Computed values

Task: estimate the DFT (r2SCAN) result for a F(i) center in niobium nitride (Nb4N3) (space group I4/mmm) (alternative low-energy configuration, F coordinated to 6 Nb and 5 N, 1.90 Å from the closest Nb site of the defect-free lattice).
Answer: lowest of the three local vibrational mode energies of F (host atoms fixed) 28 meV, energy quantum of the second-highest of the three localised fluorine vibrations with the host held fixed 36 meV and ħω_max of the three F modes (fixed host) 37 meV

Q: What does DFT (r2SCAN) give for interstitial F in CoSi2 (space group Fm-3m) (most stable site, F next to 2 Si, host Co displaced off the lattice sites)?
A: The lowest of the three local vibrational mode energies of F (host atoms fixed) is 26 meV, the energy quantum of the second-highest of the three localised fluorine vibrations with the host held fixed is 26 meV and the ħω_max of the three F modes (fixed host) is 38 meV.